Computed values

PBE0-D3(BJ) on r2SCAN+rVV10 geometries gives the reaction Zn-O + H2 → Zn-H + H-O of one molecule with one Zn-O bond in vitreous ZnSnO<sub>3</sub> (for cleavage of an individual 2 Å Zn–O bond chosen for a low-lying transition state, target Zn bearing 4 O, departing O shared by 1 Zn and 2 Sn at 102° and 117° to that bond) (remark: the same calculation in r2SCAN+rVV10 missed its lab check on reaction energies; a learned potential made the glass; other bonds change too; the search is unsure in glasses with a metal; reducing the cations instead may be far more favourable) a ΔE<sub>rxn</sub> (vs. free molecule + empty glass, negative = favourable) of 0.44 eV. RPBE//rev-vdW-DF2 gives the conversion of adsorbed [CH<sub>3</sub>][N]1[Si]2[N]([CH<sub>3</sub>])[C]12[CH<sub>3</sub>] into adsorbed cyclo[C(CH<sub>3</sub>)N(CH<sub>3</sub>)SiN(CH<sub>3</sub>)] on Ni(111) (remark: not checked against measurements) a Δ<sub>r</sub>E for separately adsorbed species of 1.40 eV. rev-vdW-DF2 predicts that the reaction cyclo[CCHCHCHCHCH]* → cyclo[CCCHCHCHCH]* + H* on Ru/Si-terminated CsCl-type RuSi(110) precovered with 12.3 Si per nm² (0.97 nm² cell) (remark: not checked against measurements; the surface itself rearranges) has a Δ<sub>r</sub>E for separately adsorbed species of -0.24 eV. RPBE//r2SCAN+rVV10 gives the reaction Pt(MeCp)Me3 → C9H15Pt* + H* (dissociative adsorption) on clean platinum (111) surface (slab model with a 1.07 nm² lateral cell) (remark: not checked against measurements; its electronic state is in doubt) a reaction energy relative to the separated reactants of 0.55 eV and a reaction energy for the lowest-energy site found, from separated reactants to product of 0.50 eV. r2SCAN+rVV10//rev-vdW-DF2 gives the reaction Al(C2H5)(acac)* → Al(acac)* + C2H5* on Al/Ru-terminated RuAl(110) (acac: acetylacetonate) (remark: this method puts whole depositions too far uphill; the slab's lower magnetic state isn't used) a Δ<sub>r</sub>E for separately adsorbed species of 0.23 eV. r2SCAN+rVV10 gives the etch step (*NH)2(*O)Si(OH) + HF(g) → (*NH)2SiF(OH) + *OH (HF breaking the Si-O back bond) on amorphous Si2N2O with 1.7 NH2, 3.4 OH and 3.4 NH per nm² (at the Si that starts bonded to O at 1.62, O at 1.66, N at 1.70 and N at 1.73 Å, whose 1.66 Å bond breaks, 1.18 nm² cell) (remark: not checked against measurements; its edge-sharing tetrahedra may be unusually reactive; one patch of a glass that a learned potential made; one site of one small amorphous model; the product has a lower form; the surface is metastable, as it has a lower form) a reaction energy from separated reactants to product of -0.56 eV. r2SCAN on r2SCAN+rVV10 geometries gives the reaction Si-O + H2 → Si-H + H-O of one molecule with one Si-O bond in amorphous MgSiO3 (lowest found in a search over such bonds) (remark: the same calculation in r2SCAN+rVV10 missed its lab check on reaction energies; a learned potential made the glass; the search is unsure in glasses with a metal) a ΔE<sub>rxn</sub> (vs. free molecule + empty glass, negative = favourable) of 0.46 eV. RPBE//r2SCAN+rVV10 gives the reaction ZnEt* → Zn* + Et* (further dissociation; following ZnEt2 → ZnEt* + Et*; the grafted Zn is bonded to three Cu of the surface) on bare Cu(111) (0.88 nm² cell) (remark: not checked against measurements; other bonds change too) a ΔE<sub>rxn</sub> of 1.11 eV. RPBE//r2SCAN+rVV10 predicts that the ligand transfer O* + PF5 → O-PF4* + F*, which hands F to a top Mg atom (originally bonded to 5 O) on bare MgO(100) surface (periodic surface cell, 1.41 nm² in area) (remark: not checked against measurements; a halogen has also taken the site of a surface O) has an energy of reaction at the most stable site found, referenced to the separated reactants of -1.79 eV. optB88-vdW//rev-vdW-DF2 gives the reaction CHCHCH* → CHCHC* + H* on Rh(100) (remark: not checked against measurements) a Δ<sub>r</sub>E for separately adsorbed species of 0.36 eV. RPBE//r2SCAN+rVV10 predicts that the etch step (*P)2(*PH)GaCl → the surface without it + GaCl(g) (GaCl leaving; once the site has reacted with 1 HCl) on bare GaP(110) (1.25 nm² cell) (remark: not checked against measurements) has a reaction energy including product desorption of 1.91 eV and an E<sub>des</sub> of the gaseous product of 0.54 eV. rev-vdW-DF2//r2SCAN+rVV10 gives the etch step (*Si)GeH3 + *Ge-H → *Si + *Ge + GeH4(g) (GeH4 leaving, with a neighbour's H; once the site has reacted with 2 H2) on (2×1)-reconstructed Si<sub>0.5</sub>Ge<sub>0.5</sub>(100) surface with each dimer atom terminated by one hydrogen atom (at the germanium atom originally bound to hydrogen at 1.53, 1.53 and 1.54 Å and to silicon at 2.40 Å, with the 2.40 Å bond being cleaved, 1.22 nm² slab model) (remark: not checked against measurements; may include the relief of strain in an etched pit; one random arrangement of the alloy) a reaction energy with the products still on the surface, before desorption of 0.82 eV. rev-vdW-DF2 on r2SCAN+rVV10 geometries predicts that the reaction Si-O + H2 → Si-H + H-O of one molecule with one Si-O bond in vitreous La<sub>2</sub>Si<sub>2</sub>O<sub>7</sub> (mean of representative bonds, n = 3) (remark: the same calculation in r2SCAN+rVV10 missed its lab check on reaction energies; a learned potential made the glass; the search is unsure in glasses with a metal; at some sites the attacked bond doesn't fully break) has a ΔE<sub>rxn</sub> (vs. free molecule + empty glass, negative = favourable) of 1.53 eV. rev-vdW-DF2 on r2SCAN+rVV10 geometries predicts that the reaction S-S + HCl → S-Cl + H-S of one molecule with one S-S bond in vitreous GeS<sub>2</sub> (at one 2.06 Å bond picked for a low product, with the attacked S bonded to 1 S and 1 Ge, and the leaving S to 1 S and 1 Ge at an angle of 114° to the bond) (remark: the same calculation in r2SCAN+rVV10 missed its lab check on reaction energies; a learned potential made the glass) has a ΔE<sub>rxn</sub> (vs. free molecule + empty glass, negative = favourable) of -0.24 eV. RPBE//r2SCAN+rVV10 gives the etch step *Zr + *NH2 + HF(g) → *Zr-F + NH3(g) (HF turning NH2 into NH3; once the site has reacted with 2 HF) on bare ZrN(100) surface (periodic surface cell, 1.36 nm² in area) (remark: not checked against measurements; its electronic state is in doubt) a ΔE<sub>rxn</sub> (separated reactants → adsorbed products, before desorption) of -1.83 eV. optB88-vdW//rev-vdW-DF2 gives the reaction Ti(N(CH3)2)3Cp(NH)* → Ti(N(CH3)2)3(Cp)* + NH* on N/Ti-terminated TiN(100) (remark: this method puts whole depositions too far uphill) a Δ<sub>r</sub>E for separately adsorbed species of 0.80 eV. r2SCAN+rVV10 predicts that the etch step (*C)SiF3 + HF(g) + H2O(g) → *CH + H2O(g) + SiF4(g) (HF breaking the last Si-C back bond, with H2O as the proton's relay; once the site has reacted with 2 HF) on hydrogen-terminated 4H-SiC(0001) with one Si-H bond per top-layer Si atom (simulation box with 0.98 nm² in-plane area) (remark: not checked against measurements; may include the relief of strain in an etched pit; on the hexagonally stacked one of this polytype's two terraces) has a ΔE<sub>rxn</sub> with reactants and products at infinite separation of -3.09 eV, a ΔE (separated reactants → adsorbed products) of -3.78 eV and an E<sub>des</sub> (both gaseous products together) of 0.69 eV. rev-vdW-DF2//r2SCAN+rVV10 predicts that the ligand transfer F* + GaCl3 → Cl* + GaFCl2, which hands Cl to a top Al atom (originally bonded to 3 O and 3 F) on fluorinated (0001)-oriented alpha-phase Al<sub>2</sub>O<sub>3</sub>, fluorine areal density 15.3×10¹⁴ cm⁻² (periodic surface cell, 1.37 nm² in area) (remark: not checked against measurements; a surface atom is also pulled from its site; the product has a lower form) has a ΔE (separated reactants → separated products) of 2.84 eV and an E<sub>des</sub> of the gaseous product of 1.28 eV. r2SCAN+rVV10//rev-vdW-DF2 predicts that the reaction NiH(tmeda)Cl* → Ni(tmeda)Cl* + H* on Al-terminated Ni2Al3(10-11) (tmeda: tetramethylethylenediamine) (remark: this method puts whole depositions too far uphill) has a Δ<sub>r</sub>E for separately adsorbed species of 0.06 eV. optB88-vdW//rev-vdW-DF2 gives the reaction AlH2(CH2CHCH2)* → AlH(CH2CHCH2)* + H* on Al-terminated NiAl(100) (remark: this method puts whole depositions too far uphill) a Δ<sub>r</sub>E for separately adsorbed species of -0.11 eV. r2SCAN on r2SCAN+rVV10 geometries gives the reaction Al-O + HBr → Al-Br + H-O of one molecule with one Al-O bond in vitreous Al<sub>3</sub>O<sub>3</sub>N (mean of representative bonds, n = 3) (remark: the same calculation in r2SCAN+rVV10 missed its lab check on reaction energies; a learned potential made the glass; the search is unsure in glasses with a metal; many such bonds gave no path; at some sites the attacked bond doesn't fully break; at some sites it includes a lasting rearrangement of the glass) a ΔE<sub>rxn</sub> (vs. free molecule + empty glass, negative = favourable) of 3.81 eV. RPBE//r2SCAN+rVV10 predicts that the reaction O-H* + O-TiF3* → (O)2TiF2* + HF (later ligand exchange; following O-H* + TiF4 → O-TiF3* + HF; the grafted Ti is bonded to one O and one OH of the surface) on hydroxylated anatase TiO2(001), with 4.7 terminal OH per nm² (1.28 nm² cell) (remark: not checked against measurements) has a ΔE<sub>rxn</sub> (separated products) of 0.31 eV, a reaction energy ΔE before by-product desorption, products adsorbed of 0.31 eV and a product desorption energy of 0.00 eV. r2SCAN+rVV10//rev-vdW-DF2 gives Ta(CH<sub>3</sub>O)<sub>4</sub>N* → Ta(CH<sub>3</sub>O)<sub>3</sub>N* + CH<sub>3</sub>O* on TaN(10-11) (ε phase, N-term.) (remark: this method puts whole depositions too far uphill) a Δ<sub>r</sub>E for separately adsorbed species of -1.20 eV. r2SCAN+rVV10//rev-vdW-DF2 predicts that the reaction SiClCH3* → CH3* + SiCl* on Ni/Si-terminated NiSi(010) (axes b < a < c) (remark: not checked against measurements) has a Δ<sub>r</sub>E for separately adsorbed species of -0.24 eV. r2SCAN+rVV10//rev-vdW-DF2 gives the reaction Ru(dmbd)(CO)3* → Ru(CH3C(CH)C(CH2)CH3)(CO)3* + H* on Ru(10-15) (dmbd: 2,3-dimethylbutadiene) (remark: this method puts whole depositions too far uphill) a Δ<sub>r</sub>E for separately adsorbed species of -0.71 eV. rev-vdW-DF2 on r2SCAN+rVV10 geometries predicts that the reaction Si-O + CH3OH → Si-OCH3 + H-O of one molecule with one Si-O bond in a-SiO<sub>2</sub> with OH:Si = 1:6 (Si<sub>36</sub>O<sub>75</sub>H<sub>6</sub> cell) (for one 1.63 Å Si–O bond chosen for its low-energy transition state, attacked Si coordinated by 4 O, leaving O by 2 Si, Si–O–Si angle 136°) (remark: the same calculation in r2SCAN+rVV10 missed its lab check on reaction energies; the glass is a bond-switching model) has a ΔE<sub>rxn</sub> (vs. free molecule + empty glass, negative = favourable) of 0.01 eV. RPBE//rev-vdW-DF2 predicts that conversion of surface-bound cyclo[C(CH<sub>3</sub>)CCCHCH(O)] to cyclo[C(CH<sub>2</sub>)CCCHCH(O)] by O adatoms, with OH* as co-product, on Ir(100) (remark: not checked against measurements) has a Δ<sub>r</sub>E for separately adsorbed species of -0.02 eV. optB88-vdW//rev-vdW-DF2 gives the reaction cyclo[C(CH3)(SiI3)CHCHCHCH]* → cyclo[C(CH3)(SiI2)CHCHCHCH]* + I* on Si-terminated ZrSi2(021) (axes c < a < b) (remark: not checked against measurements) a Δ<sub>r</sub>E for separately adsorbed species of -1.36 eV. RPBE//r2SCAN+rVV10 gives the ligand transfer Cl* + Hdmae → dmae* + HCl (dmae = 2-dimethylaminoethoxide), which hands dmae to a top Ni atom (originally bonded to 5 Cl) on NiCl<sub>2</sub>(10-14) facet (periodic surface cell, 1.44 nm² in area) (remark: not checked against measurements; the product has a lower form) a ΔE (separated reactants → separated products) of 0.46 eV and an E<sub>des</sub> of the gaseous product of 0.01 eV. rev-vdW-DF2//r2SCAN+rVV10 gives the reaction CH3* + H* → CH4(g) (recombinative desorption) at an adatom and the nearest rest atom (N-CH3 and In-H) on InN(0001)-2x2 (N adatoms, otherwise H-covered) (slab model with a 1.30 nm² lateral cell) (remark: not checked against measurements) a reaction energy ΔE before by-product desorption, products adsorbed of 1.15 eV. RPBE//rev-vdW-DF2 predicts that the reaction (MeCp)* → cyclo[C(CH3)CHCCHCH]* + H* on Al-terminated D023-ZrAl3(110) (remark: not checked against measurements) has a Δ<sub>r</sub>E for separately adsorbed species of 0.29 eV. RPBE//r2SCAN+rVV10 predicts that the etch step (*Si)2(*SiCl)SiCl + F(g) → (*Si)2SiClF + *SiCl• (F• breaking the Si-Si dimer bond) on Si(100)-(2×1), with one Cl on each dimer atom (1.18 nm² cell) (remark: not checked against measurements) has a reaction energy from the separated reactants to the product of -3.21 eV.